Computed values

Q: What does r2SCAN on HSE06 geometries give for the complex formed by a N interstitial and a F dopant on an O site in m-hafnium oxide (charge +1, spin 1/2, on the O site with 3 Hf at a mean 2.08 Å, about C1 symmetry, nucleus: Hf with 7 O at 2.07 to 2.29 Å and 1 N at 2.27 Å, 2.27 Å from the atom with the most spin) (remark: this charge is never the stable one; the isotropic part lacks core polarization)?
A: The isotropic hyperfine coupling constant of ¹⁷⁷Hf is -12.6 MHz and the dipolar ¹⁷⁷Hf hyperfine coupling constant T (A∥ = a$_{iso}$ + 2T) is -0.30 MHz.